Calculated properties

| Crystal | Symmetry | System | Theory | Result |
|---|---|---|---|---|
| Ni$_4$Ta$_3$Si$_4$ | Immm | (121) face, without spin polarization | r2SCAN meta-GGA | work function 4.6 eV |
| Ba7Ru8Ga24 | P4/mmm | - | r2SCAN meta-GGA | shear modulus 42 GPa; Young's modulus 107 GPa |
| Nb$_3$Ba$_5$O$_{13}$ | P6$_3$/m | - | r2SCAN meta-GGA | bulk modulus 58 GPa |
| WMgK$_4$N$_4$ | I222 | - | HSE06 hybrid DFT | computed least direct gap 3.36 eV |
| Rh$_3$Ca$_2$Si | R$\bar{3}$m | (0001) face | r2SCAN meta-GGA | work function 2.6 eV |
| Ni$_4$Mg$_3$O$_8$ | R$\bar{3}$m | - | r²SCAN+U | shear modulus 106 GPa; Young's modulus 264 GPa |
| SnGe$_9$Si$_6$ | F$\bar{4}$3m | - | r2SCAN meta-GGA | volume 22 Å³ per atom |
| C$_{16}$H$_{17}$O$_2$N | P2$_1$ | - | G0W0 from r²SCAN | computed least direct gap by G0W0 with spin-orbit coupling 6.17 eV; computed excess of the least direct gap over the band gap by G0W0 with spin-orbit coupling 0.00 eV |